[DFT-r2SCAN] CrRu₃Si₂ [P4/mmm]: E_form = -0.47 eV per atom
[DFT-HSE06] Ruddlesden–Popper Sr₂FeO₃F: largest sphere-integrated Fe moment magnitude = 3.83 Bohr magnetons, largest sphere-integrated O moment magnitude = 0.18 Bohr magnetons
[r²SCAN+rVV10] HgIn₂Bi [Fm3̄m]: reflectivity for light of wavelength 450 nm = 76 %, reflectivity for light of wavelength 550 nm = 72 %, reflectivity for light of wavelength 633 nm = 65 %, reflectivity for light of wavelength 650 nm = 63 %
[DFT-r2SCAN] Ni7Ir [Fm-3m]: Re(ε) at 633 nm = -13, imaginary permittivity ε″ at 633 nm = 28
[DFT-r2SCAN] Ti₂NbPd [P4/mmm]: V/N = 16.2 Å^3/atom
[DFT-r2SCAN] ZrTaNi₆ [P6̄m2]: mean imaginary dielectric constant ε₂ due to interband transitions at wavelengths of 800 to 2500 nm = 29
[DFT-r2SCAN] Li₃Pd [Fm3̄m]: mean Bader effective charge QB of Li = 0.84 e, mean Bader effective charge QB of Pd = -2.52 e
[DFT-r2SCAN] Ba₈RhPt₂Au [P2/m]: C44 = 10.5 GPa, C55 = 14.4 GPa, C66 = 9.9 GPa, C15 = 0.5 GPa, C25 = 0.6 GPa, C35 = 0.6 GPa